Simulation summary

Within r2SCAN+rVV10, the reaction Zn-O + CH3OH → Zn-OCH3 + H-O of one molecule with one Zn-O bond in glassy InGaZnO4 (at one 1.99 Å bond picked for a low product, with the attacked Zn bonded to 5 O, and the leaving O to 1 Ga, 2 Zn and 1 In at angles of 88°, 104° and 137° to the bond, in the product) (remark: a learned potential made the glass; other bonds change too; the molecule splits at another bond first; the attacked bond doesn't fully break) is found to have a QTAIM charge of the attacked Zn center of 1.32 e, a leaving O Bader charge of -1.32 e, an AIM charge on the oxygen atom from the reactant molecule of -1.23 e and a net atomic charge of the transferred H from Bader analysis of 0.65 e.

The reaction Zn-O + HCl → Zn-Cl + H-O of one molecule with one Zn-O bond in glassy Zn2SiO4 (at a typical 1.87 Å Zn–O bond (attacked Zn with CN = 4 to O, leaving O bound to 1 Si + 2 Zn, angles 111° and 127° to the bond), final state) was studied in r2SCAN+rVV10 (remark: a learned potential made the glass; other bonds change too; the molecule falls apart with no barrier; the attacked bond doesn't fully break), where its QTAIM charge of the attacked Zn center equals 1.38 e, its leaving O Bader charge equals -1.51 e, its AIM charge on the chlorine atom from the reactant molecule equals -0.68 e and its net atomic charge of the transferred H from Bader analysis equals 0.66 e.